First-principles data

crystal	space group	theory	remark	energy of formation [eV per atom]
Sc$_{2}$BiSbO$_{8}$	Immm, No. 71	DFT-r2SCAN	-	-2.35
RbAlBr$_{3}$Cl$_{3}$	P1, No. 1	DFT-PBEsol	-	-1.28
In$_{4}$AlAs$_{4}$Sb	R3m, No. 160	DFT-r2SCAN	-	-0.38
Al$_{3}$GaSnSb$_{2}$Te	Cm, No. 8	r2SCAN+rVV10	doubtful: it includes the strain energy of another functional's geometry	-0.18
Rb4AuBr2Cl	P2/m	DFT (LDA)	-	-1.68
ZrMoSe$_{3}$Te	P3m1, No. 156	DFT (LDA)	doubtful: it includes the strain energy of another functional's geometry	-0.79
MoNi$_{3}$	Pmmm, No. 47	MACE-MPA-0 (machine-learned potential)	-	0.00
In$_{3}$Ga$_{3}$SeS$_{2}$Te$_{3}$	P1, No. 1	DFT (LDA)	doubtful: it relaxed to a cell whose proportions differ from the given one's by over 8%	-0.42
TaGeAs	I4mm, No. 107	DFT (LDA)	-	-0.33
HgGa$_{4}$P$_{4}$Te	R3m, No. 160	SCAN	doubtful: it includes the strain energy of another functional's geometry	-0.30
In$_{4}$Al$_{3}$P$_{6}$Sb	Cm, No. 8	DFT-PBEsol	-	-0.30
La$_{3}$In$_{2}$	I4/mmm, No. 139	DFT-PBEsol	-	-0.39